First-principles data

* Ge-I, interstitial Li atom (Li$_\text{i}$), lowest formation energy configuration for each q: HSE06 ΔE$_{form}$ at ε$_{vol}$ = -1.5% (hydrostatic), q = +1, E$_F$ at VBM 57 meV, ΔE$_{form}$ at ε$_{vol}$ = +1.5% (hydrostatic), q = +1, E$_F$ at VBM -55 meV, formation energy at -2% (001) biaxial strain relative to the unstrained crystal, charge state +1, Fermi level at the valence band maximum 203 meV, formation energy at +2% (001) biaxial strain relative to the unstrained crystal, charge state +1, Fermi level at the valence band maximum 85 meV, formation energy relative to the unstrained crystal at -1% strain under [110] uniaxial stress, charge +1, Fermi energy at the valence band edge 92 meV, formation energy relative to the unstrained crystal at +1% strain under [110] uniaxial stress, charge +1, Fermi energy at the valence band edge 20 meV
* monoclinic HfO$_2$, Mg–N complex (Mg$_\text{Hf}$–N$_\text{O}$), charge +2, spin 1/2, on the O site with 3 Hf at a mean 2.08 Å, about C1 symmetry, nucleus: Hf with 7 O at 2.03 to 2.44 Å, 3.51 Å from the atom with the most spin: HSE06 (remark: the isotropic part lacks core polarization) A$_{iso}$(¹⁷⁷Hf) 5.78 MHz, axial hyperfine constant b of hafnium-177 with A∥ = a + 2b 0.76 MHz
* Si$_4$O$_5$N$_2$ on a Si(001) substrate, Si dangling bond (backed by three Si, a model of the Pb1 centre) with added O near the interface, at a depth of 1.1 Å in the Si from interface 2: HSE06 (remark: one site in one model; the passivant also bonds to other atoms) net spin moment of the cell at charge -1 0.00 μB, length of the shortest bond formed by the O atom, with Si, charge state -1 1.592 Å, Q(O) from IAO analysis, charge state -1 -0.91 e
* low-density amorphous InGaZnO$_4$ (5.53 g/cm³), Zn atom (neighbours O at 2.01, 2.06, 2.11, 2.16 and 2.28 Å; nearest metal Zn at 2.91 Å; 5.28 Å from the defect) at an O vacancy holding one H (charge 0; as H on metal; the missing O was bonded to 1 In, 1 Ga and 2 Zn; nearest metals Ga at 1.9 Å, Zn at 2.0 Å, In at 2.2 Å, Zn at 2.7 Å and Ga at 3.5 Å): r²SCAN (remark: a learned potential made the glass; it may ionize in a larger cell; this form is never the stable one in HSE06) atomic s spin population ρ$_s$ in the PAW sphere 0.006 electrons, p contribution to the atom's net spin in its projector augmented-wave (PAW) sphere 0.004 electrons, n$_d$↑ − n$_d$↓ in the atom's PAW sphere 0.001 electrons
* low quartz (SiO$_2$), Mg–N complex (Mg$_\text{Si}$–N$_\text{O}$), charge 0, spin 1/2, about C1 symmetry, nucleus: O with 1 Si at 1.56 Å and 1 Mg at 1.85 Å, 2.85 Å from the atom with the most spin: r2SCAN on HSE06 geometries (remark: in a test radical the isotropic part was over 25% off the all-electron value) isotropic ¹⁷O HFCC -4.46 MHz, axial component of the ¹⁷O hyperfine tensor, (A∥ − A$_{iso}$)/2 -3.90 MHz
* gaseous CH2CHCF2: ωB97M-V//ωB97X-D3(BJ) (remark: not checked against measurements) adiabatic ionization energy (AIE) 7.64 eV
* surface reaction MoCl$_3$_ads → MoCl$_2$_ads + Cl_ads on single-crystal Mo(111): harmonic transition-state theory on RPBE//rev-vdW-DF2 log10 k$_f$(200 °C) in s⁻¹ 11.0, log10 k$_f$(300 °C) in s⁻¹ 11.3, log10 k$_f$(400 °C) in s⁻¹ 11.5, log10 of the backward rate constant in site⁻¹ s⁻¹ at 300 °C and unit coverages 9.5
* the gas-phase reaction Hf(iPr)(OMe)3 → Hf(OMe)3 + iPr: a collision-limit estimate on ωB97M(2)//PBE0-D3(BJ) (remark: not checked against measurements) log10 of the upper limit to the high-pressure-limit rate constant (s⁻¹) at 200 °C -10.2, log10 of the upper limit to the high-pressure-limit rate constant (s⁻¹) at 300 °C -4.7, log10 of the upper limit to the high-pressure-limit rate constant (s⁻¹) at 400 °C -0.8
* fluorinated α-Al$_2$O$_3$(0001) with 15.3×10¹⁴ F/cm², ligand transfer F* + Hacac → acac* + HF, which hands acac to a top Al atom (originally bonded to 3 O and 3 F), simulation cell with a 1.37 nm² cross-section parallel to the surface: RPBE//r2SCAN+rVV10 (remark: not checked against measurements) initial-state adsorption energy E$_{ads}$ (negative values indicate binding) 0.29 eV, reaction energy from the separated reactants to the separated products, in the surface's lowest form found 2.43 eV
* α-Si3N4 (space group P31c), Ba on Si's site, on the 6c site with 4 N neighbours at a mean 1.74 Å: HSE06 (remark: this charge state isn't settled) shortest Ba–N bond length, q = +1 2.52 Å, Ba displacement from the ideal lattice site, charge state +1 2.34 Å, shortest Ba–N bond length, q = 0 2.52 Å, Ba displacement from the ideal lattice site, charge state 0 2.29 Å, shortest Ba–N bond length, q = -2 2.48 Å, Ba displacement from the ideal lattice site, charge state -2 2.32 Å
* Al(CH3)3 on a clean Ru(10-10) slab, molecularly adsorbed at 1.09 per nm²: r2SCAN+rVV10 (remark: this method missed its lab check; partly dissociated, with a bond stretched by over 18%; counts from the monomer, though the vapour can be largely dimers; at best metastable, as a reacted form is lower in r2SCAN+rVV10) energy of adsorption, negative when adsorption is favorable -2.96 eV
* [Ru(C$_2$H$_3$O$_2$)(OH)(H$_2$O)$_4$]⁺ in aqueous solution, octahedral, doublet, ligand bound by 1 carboxyl O; ligand, in any protonation state: acetate: ωB97M-V/SMD//B3LYP-D4 with no outer waters (remark: a structure keeps a stray imaginary mode) Ru-O(carboxyl) bond order (Wiberg) 0.47, ruthenium–hydroxo Wiberg bond order (WBO) 0.77, lowest Ru–OH2 Wiberg bond index 0.27, greatest Ru–O$_w$ Wiberg index among the water ligands 0.35
* amorphous 10:1:1 indium-gallium-zinc oxide, O atom (bonded to 3 In; to 4 In without the defect; 3.74 Å from the defect) at interstitial H (charge +1; as a hydroxyl; nearest metals In at 2.6 Å, In at 2.6 Å, Ga at 2.7 Å, In at 3.1 Å and Zn at 3.2 Å): LAK on r2SCAN geometries (remark: such values missed their lab check; a learned potential made the glass; the sign means little, as η is near 1) ¹⁷O NMR quadrupolar coupling parameter C_Q 4.12 MHz
* surface reaction Ir(CH$_2$CHCHCH$_2$)_ads → Ir(CH$_2$CHCCH$_2$)_ads + H_ads on single-crystal Ir(111): rev-vdW-DF2 (remark: this method missed its lab check) barrier height from the adsorbed reactant to the transition state 0.85 eV
* gas-phase dissociation SiH(NHMe) → Si(NHMe) + H: CCSD(T)//ωB97X-D3(BJ) (remark: not checked against measurements) bond dissociation energy at 0 K 3.22 eV
* gaseous ZrCl(OMe)2, name: chlorodimethoxozirconium: binary-encounter-Bethe (BEB) theory on Hartree-Fock orbitals with an ωB97M-V threshold (remark: not checked against measurements; Hartree-Fock's electronic state may differ from DFT's) total ionization cross section at an incident electron energy of 50 eV 14.7 Å², total ionization cross section at an incident electron energy of 70 eV 15.8 Å², total ionization cross section at an incident electron energy of 100 eV 15.6 Å², total ionization cross section at an incident electron energy of 200 eV 12.7 Å², total ionization cross section at an incident electron energy of 500 eV 7.55 Å², total ionization cross section at an incident electron energy of 1000 eV 4.61 Å²
* gas-phase reaction SiCl(CH3)3 + cyclo[NHSiH2NHSiH2] → Si(CH3)3(cyclo[NSiH2NHSiH2]) + HCl, second reactant: a molecular model of a silazane ring of two Si; surface modeled: silicon nitride: ωB97X-D3(BJ) (remark: a structure keeps a stray imaginary mode) entropy of activation at 298 K and 1 bar (singlet pathway, from separated reactants) -180.4 J/(mol K), zero-point energy of the singlet transition state relative to the separated reactants 9.5 kJ mol⁻¹
* neutral Br atom interacting with a neutral Y atom in vacuum, lowest unrestricted SCF solution located: scalar-relativistic r2SCAN ⟨S**2⟩ at r = 1.3 Å 6.01, ⟨S**2⟩ at r = 1.4 Å 2.01, ⟨S**2⟩ at r = 1.5 Å 0.00, ⟨S**2⟩ at r = 1.6 Å 0.00, ⟨S**2⟩ at r = 1.8 Å 0.00, ⟨S**2⟩ at r = 2 Å 0.00
* reaction AlCpCl2* → AlCl2* + (Cp)* on Al/Co-terminated CoAl(110): rev-vdW-DF2 (remark: this method puts whole depositions too far uphill) ΔE$_{rxn}$ (species adsorbed separately) 0.38 eV
* gas-phase dissociative electron attachment e⁻ + GePhCl3 → GeCl3⁻ + Ph: ωB97M-V//ωB97X-D3(BJ) (remark: not checked against measurements) thermochemical threshold at 0 K -0.14 eV
* bulk InAs (F-43m) in which 1.56% of the indium sites are occupied by magnesium (impurity density 2.8×10²⁰ cm⁻³), periodic dopant array, charge state q = 0, cell fixed to the undoped r2SCAN+rVV10 lattice, no SOC: LAK on r2SCAN geometries (remark: not checked against measurements) computed intrinsic band gap of the host material 0.589 eV
* protolytic elimination of H$_2$ from SiH$_2$Cl$_2$ + HCl to form SiHCl$_3$ in the gas phase: ωB97M-V//ωB97X-D3(BJ) Eckart tunnelling factor κ at 100 °C for the highest TS 1.8, Eckart tunnelling factor κ at 200 °C for the highest TS 1.4, Eckart tunnelling factor κ at 300 °C for the highest TS 1.3, Eckart tunnelling factor κ at 400 °C for the highest TS 1.2
* L12 LaSn$_3$, structure optimized with r2SCAN: PBEsol v$_F$ (Fermi-surface average) 9.25 ×10⁵ m/s
* pristine TiN(100), reaction [C2H5O]* + RuCp2 → C5H5* + [C2H5O]Ru(C5H5) (RuCp2 = bis(cyclopentadienyl)ruthenium) at a full inhibitor layer of ethanol (bound by EtOH → C2H5O* + ½ H2; 6.7 per nm²), less one molecule per cell,, 1.78 nm² surface unit cell, gas-phase pressure of 10 Pa: transition-state theory on optB88-vdW//r2SCAN+rVV10 (remark: not checked against measurements; a lower path may exist; from a constrained structure, not a true saddle; its electronic state is in doubt; with estimated vibrations) log10 of the rate constant from the adsorbed state in s⁻¹ at 250 °C -31.8